First-principles data

Formula	System	Functional	Remark	Result
amorphous multicomponent oxide with In, Ga and Zn cations in a mole ratio of 5:1:6	O atom (neighbours Zn at 1.97 Å (which has 4 O), In at 2.15 Å (6 O), In at 2.17 Å (6 O); H at 2.26 Å; 2.26 Å from the defect) at interstitial H (charge 0; as H on metal; nearest metals Zn at 1.7 Å, In at 2.5 Å, Zn at 3.1 Å, In at 3.1 Å and In at 3.3 Å)	HSE06 on r2SCAN geometries	a learned potential made the glass; the structure isn't a minimum in HSE06; this form is never the stable one in HSE06	Ns↑ − Ns↓ in the atom's PAW sphere 0.007 electrons; p-orbital spin population in the atom's PAW sphere 0.216 electrons
amorphous Ga-Zn oxide (Ga:Zn = 1:2)	Zn atom (neighbours O at 1.85, 1.87 and 2.05 Å; H at 1.81 Å; nearest metal Zn at 2.91 Å; 1.81 Å from the defect) at interstitial H (charge 0; as H on metal; nearest metals Zn at 1.8 Å, Zn at 1.8 Å, Zn at 2.0 Å, Zn at 2.6 Å and Ga at 2.8 Å)	r2SCAN meta-GGA	a learned potential made the glass; the structure isn't a minimum in HSE06; this form is never the stable one in HSE06	Ns↑ − Ns↓ in the atom's PAW sphere -0.007 electrons; p-orbital spin population in the atom's PAW sphere 0.012 electrons; d contribution to the atomic spin moment inside the PAW sphere 0.042 electrons